Computed values

| compound | case | functional | remark | equilibrium trap charge state with the Fermi level at E_v of GaN [e] | most stable defect charge when the Fermi energy is at the bottom of the GaN conduction band [e] |
|---|---|---|---|---|---|
| three-N-backbonded Ga dangling bond plus SH near the interface between Si3N4 and the polar faces of GaN | 0.6 Å into the GaN from interface 1, the Ga face, (0001), of GaN against Si3N4 | HISS | one site in one model; shallow levels aren't counted; a lower structure may be missing; the passivant also bonds to other atoms; a nearby site is lower; a lower state of another sort isn't counted; the defect moves or rebonds away from this site; the carrier is trapped on other atoms nearby; its depth differs with its charge | 1 | 0.00 |